Relaxed structures from a DFT study of the reaction HCHO* → CH2* + O* on Rh(111) precovered with 3.0 PF3 per nm²

They can include metastable forms and reference structures, such as a clean host or a free molecule. Learned potentials proposed many of the starting structures, and made any amorphous part.

A slab (F9P3Rh64), relaxed in rev-vdW-DF2 with the first 32 atoms held:
76
Lattice="10.7803 0 0 -5.3901 9.336 0 0 0 22.5" pbc="T T F"
Rh 0 1.556 6
Rh 2.695 1.556 6
Rh 5.39 1.556 6
Rh 8.085 1.556 6
Rh -1.347 3.89 6
Rh 1.347 3.89 6
Rh 4.043 3.89 6
Rh 6.738 3.89 6
Rh -2.695 6.224 6
Rh 0 6.224 6
Rh 2.695 6.224 6
Rh 5.39 6.224 6
Rh -4.043 8.558 6
Rh -1.348 8.558 6
Rh 1.348 8.558 6
Rh 4.043 8.558 6
Rh 1.347 0.778 8.2
Rh 4.043 0.778 8.2
Rh 6.738 0.778 8.2
Rh 9.433 0.778 8.2
Rh 0 3.112 8.2
Rh 2.695 3.112 8.2
Rh 5.39 3.112 8.2
Rh 8.085 3.112 8.2
Rh -1.347 5.446 8.2
Rh 1.347 5.446 8.2
Rh 4.043 5.446 8.2
Rh 6.738 5.446 8.2
Rh -2.695 7.78 8.2
Rh 0 7.78 8.2
Rh 2.695 7.78 8.2
Rh 5.39 7.78 8.2
Rh 5.384 0.003 10.381
Rh 8.078 0.003 10.382
Rh 1.343 2.326 10.362
Rh 4.043 2.334 10.361
Rh 6.734 2.338 10.381
Rh 9.424 2.334 10.36
Rh -0.016 4.677 10.363
Rh 2.699 4.677 10.362
Rh 5.39 4.673 10.38
Rh 8.071 4.673 10.379
Rh -1.357 7.012 10.379
Rh 1.342 7.01 10.36
Rh 4.044 7.012 10.379
Rh 6.733 7.005 10.359
Rh -2.699 9.332 10.38
Rh 5.382 9.331 10.378
Rh -0.004 1.577 12.526
Rh 2.675 1.58 12.525
Rh 5.373 1.564 12.524
Rh 8.08 1.566 12.527
Rh -1.335 3.894 12.525
Rh 1.34 3.895 12.521
Rh 4.013 3.896 12.528
Rh -2.706 6.229 12.525
Rh 0.002 6.212 12.527
Rh 2.675 6.216 12.524
Rh 5.38 6.232 12.528
Rh -4.051 8.563 12.528
Rh 1.34 8.558 12.527
Rh 6.729 3.894 12.706
Rh -1.354 8.561 12.706
Rh 4.035 8.564 12.704
P 6.717 3.898 14.843
P -1.361 8.567 14.843
P 4.025 8.573 14.842
F 3.342 0.417 15.62
F 8.684 0.402 15.616
F 6.024 2.711 15.619
F 8.084 3.896 15.628
F 6.029 5.088 15.617
F -2.048 7.377 15.62
F 3.383 7.363 15.622
F 0.01 8.567 15.625
F 5.395 8.627 15.622
